Calculated properties

Na2EuMgSb2 (Pmc21) by r²SCAN+rVV10 -> effective electron mass in the a direction 0.27 m₀, conduction-band effective mass along c 0.40 m₀, me* along b 5.6 m₀
C12H16Br2N4NiO4 (P21/c) by r²SCAN+rVV10 -> mean atomic volume 10.3 Å3/atom
ordered Hf0.5Ti0.5Nb2 (P-1) by r²SCAN -> Re εr at 633 nm wavelength -9.4, imaginary part of the relative permittivity at 633 nm 18
Ir2Pd3 (R-3m) by r²SCAN -> DOS(EF) 1.26 per eV per atom
Ti6FeRh (I4/mmm) by r²SCAN -> mean Bader atomic volume of titanium 14.1 Å³, mean Bader atomic volume of iron 17.6 Å³, mean Bader atomic volume of rhodium 22.4 Å³
Na3EuF7 (Cm) by r²SCAN -> net spin moment 0.45 μ_B/atom
CuRuF7 (Imma) by r²SCAN -> B/G 1.53, longitudinal acoustic velocity 3.12 km s⁻¹, speed of sound (transverse waves) 1.84 km s⁻¹, mean sound velocity vm 2.04 km s⁻¹, Debye temperature 248 K, glass limit of κ_lat 0.63 W m⁻¹ K⁻¹
ZnAl5 (Amm2) by r²SCAN -> ħω_p 10.85 eV, vF,rms 13.8 ×10⁵ m/s, product of electrical resistivity ρ and carrier mean free path λ 6.08 ×10⁻¹⁶ Ω m², lowest plasma frequency ωp 10.40 eV, largest intraband plasma frequency 11.45 eV, ρ × λ (best axis) 5.56 ×10⁻¹⁶ Ω m²
LaMg3Rh4 (P4/mmm) by r²SCAN -> C_abs/V of a small sphere in water (400–700 nm) 18 μm²/μm³, C_abs/V of a small sphere in water (700–1350 nm) 5.2 μm²/μm³
C10H13BrO2 (P21) by r²SCAN+rVV10 -> principal EFG component Vzz at the Br site 71.2 ×10²¹ V/m², EFG asymmetry parameter η at the Br site 0.02, size of the Br NMR quadrupolar coupling CQ 532 MHz, frequency of the uppermost Br NQR line 266 MHz
Cr(PO4)F (C2/c) by r²SCAN+U -> volume dependence of the magnetic moment, ∂ln m/∂ln V 0.75, bulk modulus 81.5 GPa
Au7Zn2Ga2 (C2/m) by r²SCAN -> average interband ε₂ between 800 and 2500 nm 54
C10H11ClO3 (Cc) by r²SCAN+rVV10 shifted to the HSE06 gap -> refractive index in the long-wavelength limit 1.73, clamped-ion dielectric permittivity ε(∞) 3.00, index of refraction n for 589 nm light 1.77, static electronic birefringence 0.214, Δn(589 nm) 0.239, Vd 28
YIn2GeTe4 (P2/m) by r²SCAN+rVV10 -> C_abs/V of a small sphere in water (400–700 nm) 9.7 μm²/μm³, C_abs/V of a small sphere in water (700–1350 nm) 2.9 μm²/μm³
La2RhN3 (Immm) by r²SCAN -> bulk resistivity times mean free path along the axis where the product is largest 85.4 ×10⁻¹⁶ Ω m²
CaBiS2F (P4/nmm) by r²SCAN+rVV10 -> electron effective mass mn* (density of states) 1.1 m₀, effective DOS Nc (T = 300 K) 2.9e+19 cm^-3, energy difference between the first and second conduction bands 0.00 eV, hole effective mass mp* 0.18 m₀, hole density-of-states effective mass 1.2 m₀, 300 K effective density of valence-band states NV 3.2e+19 cm^-3
La2Ni2Pd (P4/mbm) by r²SCAN -> Re εr at 633 nm wavelength -1.4, imaginary part of the relative permittivity at 633 nm 21
GdNpO4 (P4/mmm) by r²SCAN -> net spin moment 1.50 μ_B/atom
ZnSbN (Cm) by r²SCAN+rVV10 -> B0 18 GPa
Mg3IrPd2In3 (P-62m) by r²SCAN -> minimum iridium–indium bond distance d_min 2.73 angstrom, minimum palladium–indium bond distance d_min 2.76 angstrom, minimum magnesium–palladium bond distance d_min 2.89 angstrom
C15H9BrCl2O (P21) by r²SCAN+rVV10 -> 2p-projected electron count per C site in the occupied bands 2.7, centroid of the occupied C 2p PDOS (E_VBM = 0) -4.85 eV, 1s-projected electron count per H site in the occupied bands 0.7, centroid of the occupied H 1s PDOS (E_VBM = 0) -5.83 eV, 2p-projected electron count per O site in the occupied bands 4.6, centroid of the occupied O 2p PDOS (E_VBM = 0) -3.18 eV
BaB2C2 (I4/mcm) by r²SCAN -> mean Bader atomic volume of barium 24.4 Å³, mean Bader atomic volume of boron 3.7 Å³, mean Bader atomic volume of carbon 17.4 Å³
C10H10Br2N6O2Zn (P21/m) by r²SCAN+rVV10 shifted to the HSE06 gap -> refractive index in the long-wavelength limit 1.81, clamped-ion dielectric permittivity ε(∞) 3.28, index of refraction n for 589 nm light 1.87, static electronic birefringence 0.249, Δn(589 nm) 0.283, Vd 18
PbCo2Cl6 (C2/m) by r²SCAN+U+rVV10 -> electron effective mass m* 14.00 m₀